[r2SCAN] amorphous InGaZnO4 (cooled at 270 K/ps), Zn atom (bonded to 3 O; 2.93 Å from the defect) at an O vacancy holding two H (charge +2; as one H on metal and a hydroxyl; the missing O was bonded to 2 In and 1 Ga; nearest metals Ga at 1.8 Å, In at 2.4 Å, Zn at 2.9 Å, In at 3.0 Å and In at 3.7 Å) (remark: such values missed their lab check; a learned potential made the glass): ⁶⁷Zn quadrupole coupling constant (C_Q) = 52.1 MHz, EFG asymmetry parameter η = 0.44
[LAK on r2SCAN geometries] amorphous In-Ga-Zn oxide (In:Ga:Zn = 1:2:1), Zn atom (bonded to 4 O at 1.89 to 2.10 Å), defect-free, quenched sample 2 (remark: such values missed their lab check; a learned potential made the glass): ⁶⁷Zn quadrupole coupling constant (C_Q) = 23.0 MHz
[LAK on r2SCAN geometries] amorphous In-Ga-Zn oxide (In:Ga:Zn = 5:1:3), Zn atom (bonded to 4 O at 1.94 to 2.04 Å), defect-free, quenched sample 2 (remark: such values missed their lab check; a learned potential made the glass): ⁶⁷Zn quadrupole coupling constant (C_Q) = 18.2 MHz
[LAK on r2SCAN geometries] amorphous In-Ga-Zn oxide (In:Ga:Zn = 1:1:4), Zn atom (bonded to 4 O at 1.97 to 2.04 Å), defect-free, quenched sample 3 (remark: such values missed their lab check; a learned potential made the glass; the sign means little, as η is near 1): ⁶⁷Zn quadrupole coupling constant (C_Q) = 11.8 MHz
[r2SCAN with semicore states] amorphous InGaZnO_x (In/Ga/Zn molar ratio 1/3/6), Zn atom (bonded to 5 O at 1.96 to 2.35 Å), defect-free, quenched sample 3 (remark: such values missed their lab check; a learned potential made the glass): ⁶⁷Zn quadrupole coupling constant (C_Q) = 35.3 MHz
[LAK on r2SCAN geometries] amorphous In-Zn-O with In:Zn = 1:3, Zn atom (bonded to 4 O at 1.98 to 2.11 Å), defect-free, quenched sample 1 (remark: such values missed their lab check; a learned potential made the glass): ⁶⁷Zn quadrupole coupling constant (C_Q) = -21.1 MHz
[r2SCAN] amorphous Ga-Zn-O with Ga:Zn = 2:1, Zn atom (bonded to 3 O; to 4 O without the defect; 2.25 Å from the defect) at an O vacancy (charge 0; the missing O was bonded to 2 Ga and 1 Zn; nearest metals Ga at 1.5 Å, Ga at 1.7 Å, Zn at 2.2 Å, Ga at 3.2 Å and Ga at 3.3 Å) (remark: such values missed their lab check; a learned potential made the glass): ⁶⁷Zn quadrupole coupling constant (C_Q) = 45.4 MHz, EFG asymmetry parameter η = 0.07
[HSE06 on r2SCAN geometries] amorphous InGaZnO_x (In/Ga/Zn molar ratio 2/2/1), Zn atom (bonded to 5 O; 3.58 Å from the defect) at interstitial H (charge -1; as a hydroxyl; nearest metals Zn at 2.5 Å, In at 2.6 Å, In at 2.6 Å, Zn at 2.9 Å and Ga at 3.0 Å) (remark: such values missed their lab check; a learned potential made the glass; metals trap two of the electrons, and in HSE06 such forms are almost never as stable as charge +1; includes a lasting rearrangement of the glass; the sign means little, as η is near 1): ⁶⁷Zn quadrupole coupling constant (C_Q) = -20.3 MHz
[HSE06 on r2SCAN geometries] amorphous InGaZnO_x (In/Ga/Zn molar ratio 1/1/2), Zn atom (bonded to 4 O; 3.31 Å from the defect) at interstitial H (charge -1; as a hydroxyl; nearest metals Zn at 2.5 Å, Zn at 2.5 Å, Zn at 2.6 Å, Ga at 2.7 Å and In at 2.8 Å) (remark: such values missed their lab check; a learned potential made the glass; metals trap two of the electrons, and in HSE06 such forms are almost never as stable as charge +1; includes a lasting rearrangement of the glass): ⁶⁷Zn quadrupole coupling constant (C_Q) = 22.8 MHz
[r2SCAN] amorphous InGaZnO_x (In/Ga/Zn molar ratio 4/2/3), Zn atom (bonded to 4 O; 3.05 Å from the defect) at interstitial H (charge -1; as H on metal; nearest metals In at 1.8 Å, Zn at 2.3 Å, In at 2.8 Å, Zn at 3.0 Å and Zn at 3.1 Å) (remark: such values missed their lab check; a learned potential made the glass; usually not the lowest form at this charge): ⁶⁷Zn quadrupole coupling constant (C_Q) = 29.6 MHz, EFG asymmetry parameter η = 0.66
[HSE06 on r2SCAN geometries] amorphous InGaZnO_x (In/Ga/Zn molar ratio 4/1/1), Zn atom (bonded to 5 O at 1.92 to 2.16 Å), defect-free, quenched sample 2 (remark: such values missed their lab check; a learned potential made the glass): ⁶⁷Zn quadrupole coupling constant (C_Q) = -19.8 MHz
[LAK on r2SCAN geometries] amorphous In-Ga-Zn oxide (In:Ga:Zn = 3:1:2), Zn atom (bonded to 4 O at 1.97 to 2.07 Å), defect-free, quenched sample 4 (remark: such values missed their lab check; a learned potential made the glass): ⁶⁷Zn quadrupole coupling constant (C_Q) = 28.2 MHz
[r2SCAN] amorphous Ga-Zn-O with Ga:Zn = 1:5, Zn atom (bonded to 4 O; 3.43 Å from the defect) at interstitial H (charge -1; as H on metal; nearest metals Zn at 1.7 Å, Zn at 2.0 Å, Zn at 2.2 Å, Zn at 3.0 Å and Ga at 3.2 Å) (remark: such values missed their lab check; a learned potential made the glass; usually not the lowest form at this charge): ⁶⁷Zn quadrupole coupling constant (C_Q) = 20.0 MHz, EFG asymmetry parameter η = 0.39
[LAK on r2SCAN geometries] amorphous InGaZnO_x (In/Ga/Zn molar ratio 3/2/1), Zn atom (bonded to 4 O; 3.11 Å from the defect) at interstitial H (charge -1; as H on metal; nearest metals Zn at 1.8 Å, In at 1.9 Å, Ga at 2.9 Å, Zn at 3.1 Å and In at 3.1 Å) (remark: such values missed their lab check; a learned potential made the glass; usually not the lowest form at this charge): ⁶⁷Zn quadrupole coupling constant (C_Q) = 18.3 MHz
[HSE06 on r2SCAN geometries] amorphous InGaZnO_x (In/Ga/Zn molar ratio 5/1/6), Zn atom (bonded to 4 O; 3.18 Å from the defect) at an O vacancy holding two H (charge +2; as one H on metal and a hydroxyl; the missing O was bonded to 3 In; nearest metals In at 2.0 Å, In at 2.3 Å, In at 2.6 Å, In at 2.9 Å and In at 3.3 Å) (remark: such values missed their lab check; a learned potential made the glass): ⁶⁷Zn quadrupole coupling constant (C_Q) = -10.7 MHz
[r2SCAN] amorphous In-Zn-O with In:Zn = 2:1, Zn atom (bonded to 5 O; to 4 O without the defect; 2.47 Å from the defect) at interstitial H (charge -1; as a hydroxyl; nearest metals Zn at 2.5 Å, Zn at 2.6 Å, In at 2.6 Å, In at 2.6 Å and In at 2.8 Å) (remark: such values missed their lab check; a learned potential made the glass; it may ionize in a larger cell; metals trap two of the electrons, and in HSE06 such forms are almost never as stable as charge +1; includes a lasting rearrangement of the glass): ⁶⁷Zn quadrupole coupling constant (C_Q) = 16.4 MHz, EFG asymmetry parameter η = 0.50
[r2SCAN] amorphous InGaZnO_x (In/Ga/Zn molar ratio 2/1/3), Zn atom (with a share of the trapped electrons; neighbours O at 1.93, 2.03 and 2.17 Å; nearest metal Zn at 2.41 Å; 2.7 Å from the defect) at interstitial H (charge -1; as a hydroxyl; nearest metals Zn at 2.3 Å, Zn at 2.4 Å, Zn at 2.5 Å, In at 2.5 Å and Zn at 2.7 Å) (remark: such values missed their lab check; a learned potential made the glass; it may ionize in a larger cell; metals trap two of the electrons, and in HSE06 such forms are almost never as stable as charge +1; includes a lasting rearrangement of the glass): ⁶⁷Zn quadrupole coupling constant (C_Q) = 23.9 MHz, EFG asymmetry parameter η = 0.37
[r2SCAN] amorphous InGaZnO_x (In/Ga/Zn molar ratio 2/1/2), Zn atom (neighbours O at 1.97, 2.03, 2.03 and 2.09 Å; nearest metal In at 2.90 Å; 2.15 Å from the defect) at an O vacancy (charge +2; the missing O was bonded to 1 Ga and 3 Zn; nearest metals Ga at 2.1 Å, Zn at 2.2 Å, Zn at 2.3 Å, Zn at 2.7 Å and Zn at 3.2 Å) (remark: such values missed their lab check; a learned potential made the glass; includes a lasting rearrangement of the glass): ⁶⁷Zn quadrupole coupling constant (C_Q) = -17.6 MHz, EFG asymmetry parameter η = 0.81
[LAK on r2SCAN geometries] amorphous Ga-Zn-O with Ga:Zn = 1:2, Zn atom (bonded to 4 O; 3.97 Å from the defect) at an O vacancy holding one H (charge -1; as H on metal; the missing O was bonded to 4 Zn; nearest metals Zn at 1.6 Å, Zn at 1.8 Å, Zn at 1.9 Å, Zn at 2.1 Å and Zn at 2.9 Å) (remark: such values missed their lab check; a learned potential made the glass; it may ionize in a larger cell; metals trap two of the electrons, and in HSE06 such forms are almost never as stable as charge +1): ⁶⁷Zn quadrupole coupling constant (C_Q) = 22.8 MHz
[LAK on r2SCAN geometries] amorphous In-Ga-Zn oxide (In:Ga:Zn = 2:1:1), Zn atom (bonded to 4 O; 3.50 Å from the defect) at interstitial H (charge +1; as a hydroxyl; nearest metals In at 2.6 Å, In at 2.8 Å, Ga at 2.8 Å, In at 2.9 Å and Ga at 3.1 Å) (remark: such values missed their lab check; a learned potential made the glass; the sign means little, as η is near 1): ⁶⁷Zn quadrupole coupling constant (C_Q) = -20.5 MHz
[LAK on r2SCAN geometries] amorphous In-Zn-O with In:Zn = 1:2, Zn atom (bonded to 4 O; 3.80 Å from the defect) at an O vacancy holding one H (charge +1; as H on metal; the missing O was bonded to 2 In and 2 Zn; nearest metals Zn at 1.9 Å, In at 2.1 Å, In at 2.3 Å, Zn at 2.9 Å and Zn at 3.5 Å) (remark: such values missed their lab check; a learned potential made the glass): ⁶⁷Zn quadrupole coupling constant (C_Q) = 19.4 MHz